Computed values

Calculations on cleavage through a sheet of Sb on Rh sites in the (111) plane of Rh (Fm-3m) (4.0 Sb per nm² or 1 per 4 primitive cells of the plane, neutral cell, cut between atomic planes 2.19 Å apart) with PBEsol on rescaled r²SCAN geometries (remark: not checked against measurements) yield a change in the rigid work of separation per Sb atom (from the pure crystal's) of -1.43 eV, a peak traction (in rigid separation, estimated at r2SCAN's peak opening) of 30.9 GPa and a relative change in the peak traction (from the pure crystal's, estimated at r2SCAN's peak opening) of -18.2 %.